Computed values

Compound & Space group & Case & Functional & Result \\
\hline
LaVNiP2 & I-4m2 & Ca substituting for La, 1 in 5 & DFT (PBEsol) & D(E) averaged from about 0.4 eV below to about 0.4 eV above EF 0.743 states/eV per atom; spin polarization ratio near the Fermi energy 7.14 %; net spin magnetic moment per cell 5.369 μB; max. atomic spin moment ms 0.790 μB \\
D019 Ir₃W & - & Au atom occupying an Ir lattice site (AuIr), 1 in every 18 substituted & DFT (PBEsol) & D(E) averaged from about 0.4 eV below to about 0.4 eV above EF 0.599 states/eV per atom \\
MoNb₂Se₆ & P1̄, triclinic & - & DFT (r2SCAN) & D(E) averaged from about 0.4 eV below to about 0.4 eV above EF 0.337 states/eV per atom \\
Cu₂NbZr₃ & P4/mmm, tetragonal & Sc atom occupying a Nb lattice site (ScNb), 1 in every 4 substituted & DFT (PBEsol) & D(E) averaged from about 0.4 eV below to about 0.4 eV above EF 1.053 states/eV per atom \\